Simulation summary

At the PBEsol level, a substitutional C impurity neighboring a vacancy in germanium (at the measured lattice, charge -2, C3v symmetry) shows a mean distance from C to 3 Ge neighbours (for the defect's C, 64-site cell, one k-point) of 1.973 Å.